DFT results

Cl adatom on Mg(0001); r²SCAN+rVV10; d_min(adatom–Mg) at the lowest-energy adsorption site 2.53 angstrom; height above the topmost atom of the clean surface at the most stable adsorption site 1.60 angstrom; adatom local spin magnetic moment, magnitude, by Hirshfeld analysis at the energetically most favourable site 0.00 μ_B; energy in the hcp hollow less that in the fcc hollow -0.062 eV